Calculated properties

With r2SCAN+rVV10, we obtain for a Mo substitutional on Bi (Mo_Bi) in rhombohedral Bi2Te3 a molybdenum Bader net charge at a total defect charge of 0 of 0.94 e.
Calculations on Mo on Ga's site in Ga7AlAs8 (F-43m) (an ordered alloy, on the 4a site with 4 As neighbours at a mean 2.46 Å) with r²SCAN (remark: this charge state isn't settled) yield a molybdenum Bader net charge at a total defect charge of 0 of 0.86 e.